DFT results

According to r2SCAN+SOC, neutral C in an interstitial position (Cᵢ) in BaCu₂GaS₄ (space group I4̄2m) (32-atom supercell) has an average DOS within approximately ±0.4 eV of the Fermi level of 0.329 states/eV per atom. At the OFR2 level, MoNbTaW (space group F4̄3m) shows an average DOS within approximately ±0.4 eV of the Fermi level of 0.758 states/eV per atom.